Computed values

TiCoAl<sub>2</sub> (P4/mmm), neutral cobalt vacancy defect, 32-atom cell, from the pure elements; AM05 (remark: doubtful: it includes the strain energy of another functional's geometry); E<sub>form</sub>: 1.19 eV
Hf<sub>3</sub>ZrRu<sub>4</sub> (Pmmm), neutral ruthenium vacancy defect (next to 8 Hf), 32-atom cell, from the pure elements; HSE06 (remark: doubtful: it includes the strain energy of another functional's geometry); E<sub>form</sub>: 3.01 eV
IrZnGa (P-62m), neutral gallium vacancy defect, 27-atom cell, from the pure elements; MACE-MPA-0 (machine-learned potential); E<sub>form</sub>: 1.65 eV
Ga<sub>4</sub>Al<sub>2</sub>N<sub>5</sub>P (Cm), neutral nitrogen vacancy defect (site 4 of 5), 36-atom cell, from the pure elements; LDA (remark: doubtful: it includes the strain energy of another functional's geometry); E<sub>form</sub>: 4.76 eV
Sr<sub>2</sub>PdAl (R3m), neutral aluminum-on-palladium antisite defect, 28-atom cell, from the pure elements; SOGGA11 (remark: doubtful: it includes the strain energy of another functional's geometry); E<sub>form</sub>: 1.09 eV
MgNiO<sub>3</sub> (R-3), neutral oxygen vacancy defect, 40-atom cell, from the pure elements; LDA (remark: doubtful: it includes the strain energy of another functional's geometry); E<sub>form</sub>: 2.95 eV
HgZnS<sub>2</sub> (Pm), neutral sulfur vacancy defect (site 6 of 6), 24-atom cell, from the pure elements; HSE06 (remark: doubtful: it includes the strain energy of another functional's geometry); E<sub>form</sub>: 2.02 eV
Sc<sub>5</sub>Pd<sub>2</sub>As (Fmmm), neutral arsenic vacancy defect, 32-atom cell, from the pure elements; PBEsol; E<sub>form</sub>: 4.04 eV
BaRhPt2Ga4 (R-3m), neutral Pt vacancy, 32-atom cell, from the pure elements; PBEsol; E<sub>form</sub>: 1.98 eV
Ti<sub>6</sub>IrGe<sub>2</sub> (P-62m), neutral titanium vacancy defect (14-fold site), 27-atom cell, from the pure elements; PET-OMAD-S (machine-learned potential); E<sub>form</sub>: 2.22 eV
Ba2Ag4SbAs3 (P-4m2), neutral Ba vacancy, 30-atom cell, from the pure elements; PBEsol; E<sub>form</sub>: 4.14 eV
Au<sub>3</sub>Bi<sub>5</sub>Sb (P31m), neutral bismuth vacancy defect (3-fold site), 27-atom cell, from the pure elements; PBEsol; E<sub>form</sub>: 0.50 eV
HfZrCN (P3m1), neutral hafnium vacancy defect (next to 3 C and 3 N), 32-atom cell, from the pure elements; PBEsol; E<sub>form</sub>: 7.06 eV
Rh<sub>2</sub>Te (P31m), neutral tellurium vacancy defect (site 1 of 2), 27-atom cell, Rh-rich; r²SCAN+SOC (remark: doubtful: it includes the strain energy of another functional's geometry); E<sub>form</sub>: 2.91 eV
Ca<sub>2</sub>RhIn<sub>8</sub> (P4/mmm), neutral indium vacancy defect (site 2 of 3), 33-atom cell, from the pure elements; r2SCAN; E<sub>form</sub>: 0.94 eV
Cd<sub>2</sub>SeTe (P-4m2), neutral interstitial cadmium, 32-atom cell, from the pure elements; r2SCAN; E<sub>form</sub>: 2.30 eV
Ti<sub>4</sub>CoBi<sub>2</sub> (C2/c), neutral cobalt vacancy defect, 28-atom cell, from the pure elements; r2SCAN; E<sub>form</sub>: 2.90 eV
In6P2As3Sb (P1), neutral In vacancy (site 6 of 6), 24-atom cell, from the pure elements; r2SCAN; E<sub>form</sub>: 3.68 eV
AuAg (P-3m1), neutral argon at an interstitial site, 36-atom cell, Au-rich; PBEsol; E<sub>form</sub>: 7.45 eV
Ga<sub>3</sub>Al<sub>3</sub>P<sub>5</sub>Sb (Cm), neutral interstitial aluminum, 36-atom cell, from the pure elements; r2SCAN (remark: doubtful: it includes the strain energy of another functional's geometry); E<sub>form</sub>: 3.67 eV
Na<sub>2</sub>Ti<sub>6</sub>O<sub>13</sub> (C2/m), neutral titanium-on-sodium antisite defect, 42-atom cell, from the pure elements; PBEsol; E<sub>form</sub>: 1.88 eV
ScPbIO<sub>6</sub> (P312), neutral oxygen vacancy defect, 27-atom cell, from the pure elements; optB88-vdW (remark: doubtful: it includes the strain energy of another functional's geometry); E<sub>form</sub>: 0.99 eV
Ag<sub>12</sub>Zn<sub>3</sub>Ga (P4/mmm), neutral silver vacancy defect (site 4 of 5), 32-atom cell, from the pure elements; LDA (remark: doubtful: it includes the strain energy of another functional's geometry); E<sub>form</sub>: 1.03 eV
Cs<sub>3</sub>K<sub>2</sub>AuAs<sub>2</sub> (R-3m), neutral argon at an interstitial site, 32-atom cell, from the pure elements; r²SCAN+D4; E<sub>form</sub>: 1.50 eV
Sr<sub>2</sub>In<sub>2</sub>Bi<sub>2</sub>As (C2/m), neutral indium vacancy defect, 28-atom cell, from the pure elements; vdW-DF-cx (remark: doubtful: it includes the strain energy of another functional's geometry); E<sub>form</sub>: 0.95 eV
YNi<sub>2</sub>Al<sub>3</sub> (P6/mmm), neutral yttrium vacancy defect (18-fold site), 36-atom cell, from the pure elements; PBEsol; E<sub>form</sub>: 4.30 eV
Sc<sub>4</sub>AsSb<sub>2</sub>Bi (P2/m), neutral arsenic-on-bismuth antisite defect, 32-atom cell, from the pure elements; r²SCAN+SOC; E<sub>form</sub>: -1.56 eV
TaNb<sub>2</sub>Co<sub>9</sub> (P4/mmm), neutral cobalt-on-tantalum antisite defect, 48-atom cell, from the pure elements; PBEsol; E<sub>form</sub>: 2.30 eV
MgHg<sub>6</sub>Te<sub>7</sub> (Cm), neutral interstitial tellurium, 42-atom cell, from the pure elements; r2SCAN; E<sub>form</sub>: 1.35 eV
alpha-NbO<sub>2</sub>, neutral hydrogen at an interstitial site, 48-atom cell, O-rich; MACE-MPA-0 (machine-learned potential); E<sub>form</sub>: 0.61 eV
LiHg<sub>2</sub>AlSe<sub>4</sub> (I-4), neutral interstitial aluminum, 40-atom cell, from the pure elements; r2SCAN; E<sub>form</sub>: 1.48 eV
GaSF, neutral sulfur vacancy defect in a sheet, 48-atom cell, from the pure elements; WC (remark: doubtful: it includes the strain energy of another functional's geometry); E<sub>form</sub>: 3.13 eV